Calculated properties

Formula; Space group; Case; Method; Remark; Result
common salt; Fm-3m, #225; in shear on (111) along [11-2], other stresses relaxed; r2SCAN; -; "strain energy (at 21% shear strain) 56.9 meV/atom; strain energy (at 24.5% shear strain) 75.7 meV/atom"
RuAl(110) with 4.0 F per nm² on the terrace; -; etch step *RuF + *F → RuF2(g) (the Ru is an adatom, and takes F from the terrace), 1.00 nm² cell; transition-state theory on RPBE//r2SCAN+rVV10; "not checked against measurements; its electronic state is in doubt; r2SCAN+rVV10's magnetism here may be an artefact; the products lie above the transition state"; "log10 of the rate constant of crossing the barrier in s⁻¹ (25 °C) -4.9; log10 of the rate constant of crossing the barrier in s⁻¹ (250 °C) 2.9; log10 of the rate constant of crossing the barrier in s⁻¹ (600 °C) 7.0"
initially clean Al(100) with 3.1 Cl atoms added per nm²; -; recoil ejection of AlCl from the surface, kick along the outward normal to the group fragment of 1 Al and 1 Cl as a whole with ligands that it shared with its neighbours, which has 6 Al-Al and 1 Cl-Al bonds to the surface and whose Al lies 3.98 Å below the highest atom, 1.27 nm² cell at 0 K; RPBE on r2SCAN geometries; the same calculation in r2SCAN missed its lab check on differences between elements' cohesive energies; frozen-atom removal energy (to take neutral fragment of 1 Al and 1 Cl far away with every atom frozen) 2.38 eV
zincblende boron nitride; -; C at the N position complexed with Mg at the B position, in its lowest form at each charge; HSE06; not checked against measurements; "transition level above the valence band top at a hydrostatic volume change of -1.5% (+1/0) 0.019 eV; transition level above the valence band top at a hydrostatic volume change of +1.5% (+1/0) 0.088 eV; transition level above the valence band top at +2% biaxial strain in the (001) plane in the most favourable orientation (+1/0) 0.120 eV; transition level above the valence band top at -1% strain under uniaxial stress along [110] in the most favourable orientation (+1/0) 0.074 eV; transition level above the valence band top at +1% strain under uniaxial stress along [110] in the most favourable orientation (+1/0) 0.091 eV"
germanium-I; -; substitutional Nb, charge +1, Nb relaxed off the site, like an interstitial beside a vacancy, no free-carrier scattering, 1e20 defects/cm³; r2SCAN + T-matrix and Boltzmann transport; "this method missed its lab check on dopants that give free carriers; rough, as its electronic state depends on the k-points"; "reduction of the lattice thermal conductivity at 300 K 52 %; added thermal resistivity at 300 K 18 m K/kW"
diamond cubic elemental silicon; -; substitutional Pt complexed with substitutional S, charge 0, spin 1, about C3v symmetry, nucleus: Si with 4 Si at 2.36 Å, 3.8 Å from the atom with the most spin, mean of 6 alike; r2SCAN on HSE06 geometries; "the ground state is unsure; sensitive to the k-mesh; rough, as it's sensitive to the k-mesh; the isotropic part lacks core polarization"; "isotropic ²⁹Si hyperfine coupling a -21.4 MHz; axial ²⁹Si hyperfine coupling b (A∥ = a + 2b) -1.82 MHz"
amorphous SiO2 surface with 4.1 OH groups per nm²; -; "band of the bend of OH bonded to Hf and Si (the lower in wavenumber of 2 such; one mode per cell) at the reacting site after the step (O)2HfCl2* + H2O → (O)2HfCl(OH)* + HCl (earlier: HfCl4 binds at O-H and loses Cl as HCl, then the grafted group loses Cl as HCl to another O-H), 1.5 nm² cell"; PBEsol; "not checked against measurements; one small patch, and a learned potential made the glass; the product may have lower forms; less sure, as it couples to atoms that were held"; infrared intensity (per cell, field normal to the surface) 8.7 km/mol
Ru(cyclo[CH2CHCHCHCHCH]) adsorbed on Ru/Si-terminated CsCl-type RuSi(110) precovered with 14.4 Si per nm²; -; 0.97 nm² cell; rev-vdW-DF2; -; "net Bader charge on the adsorbate -0.37 e; work function change on adsorption -0.67 eV; highest harmonic wavenumber of the adsorbate 3101 cm-1"
reaction 5 TiCpCl3(g) + 63/2 SiH2I2(g) → Ti5Si3(s) + 5 CpH(g) + 21 SiHI3(g) + 15/2 SiCl2(g) + 37/2 H2(g); -; -; rev-vdW-DF2; this method missed its lab check, putting depositions too far uphill; "electronic reaction energy 15.70 eV; reaction free energy with each gas at 1 bar (200 °C) 6.56 eV; reaction free energy with each gas at 1 bar (300 °C) 4.84 eV; reaction free energy with each gas at 1 bar (400 °C) 3.08 eV"
SiO2 on Si0.75Ge0.25(110) pseudomorphic to Si; -; "Si atom (bonded to 1 F at 1.59 Å, 2 O at 1.60 to 1.62 Å and 1 Si at 2.32 Å; bonded to the added F; 1.3 Å into the amorphous SiO2 from the interface) at a Si dangling bond (backed by two O and one Si) with added F (charge 0; 1.7 Å into the amorphous SiO2 from the interface) in a stack"; HSE06 ΔSCF; "atoms' shifts narrowly missed their lab check; one small model of the interface; the frozen core made Si's shifts 12% too large in test molecules"; core-level Si 2p binding-energy shift (relative to the same atom without the defect) 0.85 eV
initially bare Si0.5Ge0.5(100), with buckled dimers (p(2×2)), after adsorbing 13.1 H per nm²; -; reaction 1/2 H2(g) → H(surface), 1.23 nm² cell; RPBE//r2SCAN+rVV10; "r2SCAN+rVV10 missed its lab check on metals; a rebuilt layer, which a real surface needn't reach; one random arrangement of the alloy"; "mean reaction energy (from zero up to this coverage) -0.25 eV; mean reaction energy (from 9.8 per nm² up to this coverage) 0.11 eV"
stepped 4H-SiC(0001) surface with bilayer steps, H-terminated except at the reaction site; -; reaction SiH3CH3(g) → SiH2CH3* + H* (dissociative adsorption) at two neighbouring atoms of a step's edge (bare C and bare C), 2.62 nm² cell; ωB97M-V//r2SCAN+rVV10; not checked against measurements; "adsorption energy before reaction (negative if bound) -0.35 eV; reaction energy (from the separated reactants to the product) -4.33 eV"
homogeneous gas-phase protolytic reaction between RuH2(PF3)4 and HCl producing RuHCl(PF3)4 and H2; -; -; ωB97X-D3(BJ) (ωB97X-V for some structures); -; "activation entropy at 298 K and 1 bar (from separated reactants, singlet path) -134.5 J/(mol K); zero-point contribution to the activation enthalpy (from separated reactants, singlet path) 6.3 kJ/mol"
S-covered TiN(100) at a coverage of 16.8 S atoms/nm², starting from the clean surface; -; 0.71 nm² cell; r2SCAN+rVV10; "a rebuilt layer, which a real surface needn't reach; the slab may be too thin"; number of broken back bonds in the cell 24
elemental rhodium; Fm-3m, #225; randomly distributed substitutional Ti on Rh sites, 12.0 per 100 lattice sites; PBEsol; -; "root-mean-square displacement of the atoms from their lattice sites 0.05 Å; largest principal strain against the perfect crystal at equal volume (in any cell, uncertain by up to 2 points) 0.2 %"
fourth intermediate in the aqueous oxidation of the Si-Si bond of SiF3-SiF3 (a cluster model of silicon) by peracetic acid; -; "3 further explicit waters, etchant at 1 mol/L, multistep oxidation; at this point: with the bond whole"; B3LYP-D4/C-PCM; -; Si-Si distance (bond to the leaving group) 2.348 Å
AlInP2; P-4m2, #115; As at the In position; DD-RSH-CAM; -; "distance from the As atom to its nearest neighbour, P (charge +2) 2.36 Å; displacement of the As atom from the lattice site (charge +2) 0.02 Å; distance from the As atom to its nearest neighbour, P (charge +1) 2.44 Å; displacement of the As atom from the lattice site (charge +1) 0.00 Å; distance from the As atom to its nearest neighbour, P (charge 0) 2.51 Å; displacement of the As atom from the lattice site (charge 0) 0.02 Å"
amorphous Ga-Zn oxide (Ga:Zn = 2:1); -; "Ga atom (bonded to 4 O; 3.80 Å from the defect) at an O vacancy holding one H (charge +1; as H on metal; the missing O was bonded to 2 Ga and 1 Zn; nearest metals Ga at 1.9 Å, Zn at 2.0 Å, Ga at 2.5 Å, Ga at 2.5 Å and Zn at 3.5 Å)"; r2SCAN; "not checked against measurements; a learned potential made the glass; includes a lasting rearrangement of the glass; without the cell's charged background, about 0.2 eV higher per unit of positive charge; with the core hole its sign may differ"; "initial-state Ga 1s binding-energy shift (relative to its element's mean in the defect-free film) 0.22 eV; initial-state Ga 1s binding-energy shift (relative to the same atom without the defect) 0.42 eV"
amorphous In-Ga-Zn oxide (In:Ga:Zn = 1:1:2); -; "O atom (bonded to 2 In and 2 Zn; 2.66 Å from the defect) at an O vacancy with one H 2.1 Å away (charge -1; as H on metal; the missing O was bonded to 1 Ga and 3 Zn; the metals nearest to the vacant site are Ga at 1.5 Å, Zn at 1.7 Å, Zn at 1.8 Å, Zn at 2.0 Å and Zn at 3.3 Å)"; r2SCAN; "not checked against measurements; a learned potential made the glass; it may ionize in a larger cell; metals trap two of the electrons, and in HSE06 such forms are almost never as stable as charge +1; without the cell's charged background, about 0.2 eV higher per unit of positive charge; with the core hole its sign may differ"; "initial-state O 1s binding-energy shift (relative to its element's mean in the defect-free film) 0.12 eV; initial-state O 1s binding-energy shift (relative to the same atom without the defect) -0.05 eV"
amorphous In-Ga-Zn oxide (In:Ga:Zn = 4:1:1); -; O atom (neighbours In at 2.12 Å (which has 6 O), In at 2.16 Å (6 O), In at 2.17 Å (6 O), In at 2.26 Å (5 O)), defect-free, quenched sample 5, 1 eV broadening, energy scale calibrated to ZnO's measured peak; LAK with a full core hole on r2SCAN geometries; "not checked against measurements; a learned potential made the glass"; "peak cross-section of the O K-edge absorption (1st of 2 peaks) 0.79 Mb; peak cross-section of the O K-edge absorption (2nd of 2 peaks) 1.01 Mb"
Cl transport along the coincidence interface of Cu(111) with SiO2(0001) (α-quartz, O-terminated); -; matched at 4:1 surface cells, rotated by 0°, SiO2 strained by 2.8% and 2.8%; r2SCAN; "this method missed its lab check; an idealized interface"; "activation energy including any defect formation (along [-101]) 1.74 eV; activation energy including any defect formation (along [1-21]) 1.74 eV"
(001)-oriented fluorinated monoclinic ZrO2 with 7.5 bridging F per nm²; -; recoil ejection of Zr from the surface, kick along the outward normal to the Zr atom, which has 4 Zr-O and 2 Zr-F bonds to the surface and lies 1.14 Å below the highest atom, 1.07 nm² cell at 0 K, one trajectory after a recoil of 13.94 eV, the departing fragment being the kicked atoms with any ligands that hung on them, less any that have broken away; r2SCAN molecular dynamics; -; "rise of the departing fragment (at 141.26 fs) 3.50 Å; rise of the departing fragment (at 186.18 fs) 4.01 Å; rise of the departing fragment (at 235.54 fs) 4.52 Å"
Al8SbAs7; F-43m, #216; C in an interstitial position, an ordered alloy, with the pure elements as reservoirs; HSE06; "a lower state may be missing; not checked against measurements"; "formation energy with Fermi level in mid gap 4.12 eV; most stable charge with Fermi level in mid gap 0.00 e; formation energy with Fermi level at valence band top (charge +1) 3.82 eV; formation energy with Fermi level at valence band top (charge 0) 4.12 eV; formation energy with Fermi level at valence band top (charge -1) 5.43 eV; formation energy with Fermi level at valence band top (charge -2) 7.02 eV"
amorphous oxide of In and Ga in the atomic ratio 1:2; -; "O atom (bonded to 1 In and 2 Ga; 2.62 Å from the defect) at an O vacancy holding one H (charge +1; as H on metal; the missing O was bonded to 1 In and 2 Ga; nearest metals Ga at 1.7 Å, In at 2.0 Å, Ga at 2.6 Å, Ga at 3.3 Å and In at 3.4 Å)"; LAK on r2SCAN geometries; "such values missed their lab check; a learned potential made the glass"; quadrupole coupling C_Q of ¹⁷O 4.16 MHz
bare (0001) β-Si3N4; -; "surface Si atom (bonded to 3 N, and to F of the adsorbate; 0.4 Å below the adsorbate-free surface's top heavy atom; one of 2 alike) beside reacted SiF4 (split into F3Si (on N and Si) and F (on Si)), coverage 0.67 per nm²"; r2SCAN ΔSCF on r2SCAN+rVV10 geometries; "its lab check passed, but had no case like this; the surface is metastable, as it has a lower form; other products may be lower"; "core-level Si 2p3/2 binding energy (from the vacuum level of the adsorbate-free surface, calibrated to one measured line) 107.67 eV; core-level Si 2p3/2 binding-energy shift (relative to the substrate's own line) 0.86 eV; initial-state part of the Si 2p3/2 shift (relative to the substrate's own line) 0.71 eV; final-state (screening) part of the Si 2p3/2 shift (relative to the substrate's own line) 0.15 eV"
Ga2O3 in the amorphous state; -; one Kr atom; rev-vdW-DF2 on r2SCAN+rVV10 geometries; "not checked against measurements; a learned potential made the glass"; solution energy at the lowest site (from the free gas, negative if bound, median over 5 cells) 1.41 eV
gaseous Cu(hfac)2; -; name: bis(hexafluoroacetylacetonato)copper; PBE0-D3(BJ)//ωB97X-D3(BJ); "not checked against measurements; a ground state's spin is unsure"; adiabatic ionization energy 9.44 eV
pristine Nb(110); -; ordered monolayer of the thiol C6H6S (R-SH → RS* + ½ H2, R = phenyl), 4.34 molecules per nm², 2 per cell; rev-vdW-DF2; this kind of calculation missed its lab check; monolayer thickness (from the uncoated surface's top atom to the molecules', not counting H) 6.3 Å
wurtzite aluminium nitride; P63mc, #186; Ge at the Al position complexed with Hf at the Al position, charge 0, atom: N with 3 Al at 1.80 to 2.00 Å and 1 Hf at 2.00 Å, 2.0 Å from the defect; r2SCAN ΔSCF; such values missed their lab check; "core-level N 1s binding-energy shift (relative to the perfect crystal) -1.44 eV; initial-state part of the N 1s shift (relative to the perfect crystal) -1.20 eV; final-state (screening) part of the N 1s shift (relative to the perfect crystal) -0.24 eV"
CuAl2; I4/mcm; free-standing 1.1 nm thick (100) film, 11 atomic layers, both faces Al-terminated and cut 1.09 Å above the next Al layer, with 3.5 H atoms/nm² adsorbed in an ordered layer on the top face, 300 K, current along [001]; PBEsol on rescaled r2SCAN geometries; "not checked against measurements; partly reconstructed from the ideal cut"; "ballistic conductance per width (Fermi level shifted by -0.2 eV) 11.6 G₀/nm; ballistic conductance per width (Fermi level shifted by -0.1 eV) 12.3 G₀/nm; ballistic conductance per width (Fermi level shifted by +0.1 eV) 10.7 G₀/nm; ballistic conductance per width (Fermi level shifted by +0.2 eV) 10.2 G₀/nm"
Zn/Au(111) (single adatom); -; -; transition-state theory on PBEsol with r2SCAN+rVV10's prefactor; the same calculation in r2SCAN+rVV10 missed its lab check on barriers; "rate per path of hopping in the easiest direction (25 °C) 3.3e+10 s⁻¹; rate per path of hopping in the easiest direction (100 °C) 7.6e+10 s⁻¹"
molybdenum monophosphide; P-6m2, #187; unsupported Ø 1.91 nm nanowire with [2-1-10] axial orientation, made, 64 atoms per repeat, as Mo32P32, 300 K, current along the wire; RPBE on rescaled r2SCAN geometries; not checked against measurements; "ballistic conductance (Fermi level shifted by -0.2 eV) 14.8 G₀; ballistic conductance (Fermi level shifted by -0.1 eV) 15.1 G₀; ballistic conductance (Fermi level shifted by +0.1 eV) 15.7 G₀; ballistic conductance (Fermi level shifted by +0.2 eV) 16.5 G₀"